Simulation summary

* Ti6CON in P4_2nm: MACE-MPA-0 (machine-learned potential) (remark: doubtful: the cell and its end members may not have kept one structure) ΔE_mix vs. P42/mnm Ti6C2N and P42/mnm Ti6O2N -14.31 meV atom⁻¹
* Ti12CO3N2 in Cmm2: HSE12s (remark: doubtful: the cell and its end members may not have kept one structure) ΔE_mix vs. P42/mnm Ti6C2N and P42/mnm Ti6O2N -13.18 meV atom⁻¹